Calculations on TeSe3O (space group #1) with r²SCAN+rVV10 yield a static dielectric constant for point-charge screening of 18.0.